Simulation summary

GaNb4Se8 in F-43m / GGA-PBE / DOS within ~0.4 eV of E_F 0.490 states/eV per atom
WTiN2 in P-3m1, neutral W vacancy, 36-atom cell / GGA-PBE / DOS within ~0.4 eV of E_F 0.365 states/eV per atom
TiMoCN in P3m1, No. 156, vanadium substitutional on Mo, site fraction 1/9 / r²SCAN (remark: doubtful: the cells may differ in a second way, such as a distortion that only some of them made, so their differences needn't come from the stated change) / DOS within ~0.4 eV of E_F 0.580 states/eV per atom
Hf2CN in P-1 / GGA-PBE / DOS within ~0.4 eV of E_F 0.226 states/eV per atom
VOBr, sheet / r²SCAN / DOS within ~0.4 eV of E_F 0.314 states/eV per atom / spin polarisation of the electronic states near the Fermi level 100 % / max. atomic spin moment m_s 1.508 μB
HfNb₃C₂N₂ in P-6m2, No. 187, B substitutional on N, site fraction 1/8 / GGA-PBE / DOS within ~0.4 eV of E_F 0.378 states/eV per atom
MnP-type PdGe in Pnma, No. 62, (010) slab, t_film = 3.6 Å / GGA-PBE / DOS within ~0.4 eV of E_F 0.570 states/eV per atom
Lu2LaIn5Ga4 in Pmm2, neutral In vacancy (site 2 of 5), 24-atom cell / revPBE / DOS within ~0.4 eV of E_F 0.434 states/eV per atom
Fe₃Co₂Ni₃ in P-4m2, No. 115, Zn substitutional on Ni (site 1 of 3), Zn doping level: 16.7% / SCAN / DOS within ~0.4 eV of E_F 0.578 states/eV per atom / spin polarisation of the electronic states near the Fermi level -52.65 % / total spin magnetic moment of the cell 26.93 μB / max. atomic spin moment m_s 2.902 μB
Pt4S3Se3Te2 in Pm, neutral Se vacancy (site 2 of 3), 24-atom cell / r2SCAN+rVV10 / DOS within ~0.4 eV of E_F 0.282 states/eV per atom
LiMg2 in P-3m1, Ag substituting for Mg (next to 12 Mg), 1 in 16 / GGA-PBEsol / DOS within ~0.4 eV of E_F 0.441 states/eV per atom
Ni4AuCuSn2 in R-3m, Fe substituting for Ni (next to 1 Au, 3 Cu, 6 Ni and 4 Sn), 25% Fe / GGA-PBEsol / DOS within ~0.4 eV of E_F 0.733 states/eV per atom / spin polarisation of the electronic states near the Fermi level -34.83 % / total spin magnetic moment of the cell 2.202 μB / max. atomic spin moment m_s 2.068 μB
Pt₂SSe₃ in Pm, No. 6, Sb substitutional on Pt (next to 2 S and 4 Se), Sb doping level: 25% / r2SCAN+rVV10 / DOS within ~0.4 eV of E_F 0.346 states/eV per atom
LuAl₃ in P6₃/mmc, No. 194 / LAK / DOS within ~0.4 eV of E_F 0.327 states/eV per atom
SnPbGe2 in Pmm2 / PW91 / DOS within ~0.4 eV of E_F 0.211 states/eV per atom
ZrN in I4/mmm, No. 139, C substitutional on N, 25% C doping, -0.75% biaxial strain in the (001) plane / GGA-PBEsol / DOS within ~0.4 eV of E_F 0.281 states/eV per atom
LaFe₄P₁₂ in Im-3, No. 204, neutral Fe-site vacancy, 34-atom simulation cell / rev-vdW-DF2 / DOS within ~0.4 eV of E_F 0.223 states/eV per atom
TaNbC₂ in P-6m2, No. 187 / BLYP / DOS within ~0.4 eV of E_F 0.749 states/eV per atom
Hf4ZrN5 in C2/m, H substituting for N (site 3 of 3), 1 in 15 / GGA-PBE / DOS within ~0.4 eV of E_F 0.294 states/eV per atom
HfNbAlC in P-3m1, neutral C vacancy (next to 6 Nb), 32-atom cell / r²SCAN / DOS within ~0.4 eV of E_F 0.441 states/eV per atom
LaNi2B2C in I4/mmm / GGA-PBEsol / DOS within ~0.4 eV of E_F 0.352 states/eV per atom
Sn₃SiGe₄ in P-43m, No. 215 / AM05 / DOS within ~0.4 eV of E_F 0.068 states/eV per atom / excess enthalpy over a mechanical mixture of F-43m SiGe and F-43m SnGe 29.36 meV atom⁻¹
Ta₂TiC₃ in P-3m1, No. 164, P substitutional on C (next to 3 Ta and 3 Ti), site fraction 1/12 / LDA / DOS within ~0.4 eV of E_F 0.339 states/eV per atom
WC-type NbN, neutral Nb-site vacancy, 36-atom simulation cell / r2SCAN+rVV10 (remark: doubtful) / DOS within ~0.4 eV of E_F 0.172 states/eV per atom
Ti2ZrCN2 in I4mm / LDA / DOS within ~0.4 eV of E_F 0.322 states/eV per atom
Li₂Y in Fd-3m, No. 227, neutral interstitial O atom, 24-atom simulation cell / GGA-PBE (remark: doubtful: the average over energy may be far from the value at the Fermi level itself, and can even change the other way) / DOS within ~0.4 eV of E_F 0.849 states/eV per atom
Ti₂CuAl in Cmmm, No. 65, neutral antisite Ti on the Al sublattice, 32-atom simulation cell / vdW-DF2 / DOS within ~0.4 eV of E_F 1.015 states/eV per atom
L12 TaCo₃ in Pm-3m, No. 221, neutral antisite Co on the Ta sublattice, 32-atom simulation cell / WC (remark: doubtful) / DOS within ~0.4 eV of E_F 1.178 states/eV per atom / spin polarisation of the electronic states near the Fermi level -6.19 %
R8 Ge in R-3, In substituting for Ge (site 2 of 2), 1 in 32 / r²SCAN / DOS within ~0.4 eV of E_F 0.151 states/eV per atom
CoIr₃ in Pm-3m, No. 221 / GGA-PBEsol / DOS within ~0.4 eV of E_F 1.373 states/eV per atom / isotropic shear modulus μ (Hill approximation) 212.7 GPa / Young's modulus (Voigt–Reuss–Hill average) 533.6 GPa / mixing energy relative to Ir and Co in the Fm-3m structure 36.68 meV atom⁻¹ / Voigt-Reuss-Hill Poisson ratio ν_VRH 0.254 / polycrystalline longitudinal sound velocity 5.675 km/s
TaSeTe in R3m, No. 160, Bi substitutional on Se, Bi doping level: 8.33% / PBE+D3(BJ) / DOS within ~0.4 eV of E_F 0.565 states/eV per atom
CoIrGa₆ in Pmn2₁, No. 31 / GGA-PBEsol / DOS within ~0.4 eV of E_F 0.319 states/eV per atom / excess enthalpy over a mechanical mixture of P42/mnm IrGa₃ and P42/mnm CoGa₃ -5.957 meV atom⁻¹